Computed values

crystal & space group & method & static dielectric constant κ \\
\hline
Li2PdBr6 & P-31m & r2SCAN+rVV10 & 7 \\